Computed values

[DFT (r2SCAN)] CaLaGaO4 (calcium lanthanum gallium oxide) in Pnma, #62: shear elastic modulus = 45 GPa, tensile modulus = 120 GPa
[DFT (r2SCAN)] W2FeGe6 (tungsten iron germanide) in Immm, #71: shear elastic modulus = 106 GPa, tensile modulus = 259 GPa
[r2SCAN+U] Eu3FeO6 (europium iron oxide) in Cmc21, #36: shear elastic modulus = 57 GPa, tensile modulus = 149 GPa
[DFT (r2SCAN)] N10O6Re4Si5Zn3 in R3m, #160, spin polarisation off: shear elastic modulus = 152 GPa, tensile modulus = 386 GPa
[DFT (r2SCAN)] F4Lu2O in Pmc21, #26: shear elastic modulus = 53 GPa, tensile modulus = 138 GPa
[DFT (r2SCAN)] Ca3Nb4O14 (calcium niobium oxide) in R-3m, #166: shear elastic modulus = 85 GPa, tensile modulus = 208 GPa
[DFT (r2SCAN)] Ca15Ge9O32 in P1, #1: shear elastic modulus = 45 GPa, tensile modulus = 116 GPa
[DFT (r2SCAN)] PtCu2Zn in P4/mmm: shear elastic modulus = 73 GPa, tensile modulus = 192 GPa